First-principles data

- Ca3Ga2N4 [I4_1/acd]: r2SCAN, with faces that a learned potential relaxed and DFT didn't 5 nm particle formation energy from slabs optimized with a machine learning potential rather than DFT -0.760 eV/atom
- Sc27GeN24 [P4mm]: r2SCAN, with faces that a learned potential relaxed and DFT didn't 5 nm particle formation energy from slabs optimized with a machine learning potential rather than DFT -1.877 eV/atom